compound  symmetry  functional  remark  formation enthalpy [eV per atom]
IrAg₂CuAl₄  P3m1  PBEsol  -  -0.29
W2MoS4Te2  Cm  LDA  doubtful: it includes the strain energy of another functional's geometry  -0.73
W3SiGe5  C2  r2SCAN  -  0.16
CoAg₄Cu₃  P3m1  PBEsol  -  0.20
Hf₄AuGeN₂  P6̄m2  r2SCAN+SOC  doubtful: it includes the strain energy of another functional's geometry  -1.20
BaMgIn₃Ga  P3m1  PBEsol  -  -0.31
NiPtAl  Pnma  PBEsol  -  -0.74
Hg2Zn2S3Se  Cm  SOGGA11  -  -0.38
Ba₈CuGa₂  C2/m  PBEsol  -  -0.13
RhInBi  F4̄3m  r2SCAN  -  -0.27
HfTiMoPd  P4mm  r2SCAN+rVV10  doubtful: it includes the strain energy of another functional's geometry  -0.44
Ba₂SrGe₆  Immm  PBEsol  -  -0.46
Mg₃La₃AuIn₂  P6̄2m  BLYP  doubtful: it includes the strain energy of another functional's geometry  -0.52
Pt₇Au₂  P3̄1m  r2SCAN  -  0.04
ZrMoO4  I41/amd  LDA  doubtful: it includes the strain energy of another functional's geometry  -2.88
Au₄In  I4/m  r2SCAN+D3(BJ)  -  -0.12
Cd3Zn2Te3Se2  Cm  WC  -  -0.39
In₃Te  Pnma  LDA  doubtful: it includes the strain energy of another functional's geometry  -0.12
NaAlSnPbO6  R3  PBEsol  -  -1.84
V₂Mo₃Cr₄  P3̄m1  PBEsol  -  -0.03
Hf₂Zr₃BN₄  C2/m  PET-MAD-S 1.6 (machine-learned potential)  -  -1.75
V₅InBC  Imm2  HSE06  -  -0.36
LaPd₄In₂  I4/mmm  r2SCAN  -  -0.76
Br₂ICl  C2/m  vdW-DF  -  -0.38
BaSrH₂Br₄  Pm  PBEsol  -  -1.75
Ba₂Au₂Sn  Immm  r2SCAN+SOC  doubtful: it includes the strain energy of another functional's geometry  -0.79
NaLiBe₂P₂  P3̄m1  MACE-MPA-0+D3(BJ) (machine-learned potential)  -  -0.51
Au₄Ag₂Sn₃  C2/m  r2SCAN  -  -0.03
NdSbTe  P4/nmm  MACE-MPA-0 (machine-learned potential)  -  -1.20
TiTaNi₂Si₄  Pmm2  LDA  -  -0.48
Ga₄BAs₄Sb  R3m  PET-OMat-S (machine-learned potential)  -  -0.06
Fe₃Ga₂  R3̄m  r2SCAN  -  -0.06